Computed values

When cubic InLiLaCa (P4̄3m) is calculated with DFT-HSE06 (remark: doubtful: it includes the strain energy of another functional's geometry), the formation enthalpy is -0.4 eV per atom. We ran DFT-HSE06 on Ta4Pd3Au (Pm) (+0.5% biaxial strain in the (100) plane) and found that its near-Fermi-level density of states (DOS, window half-width ≈ 0.2 eV) is 0.506 states/eV per atom.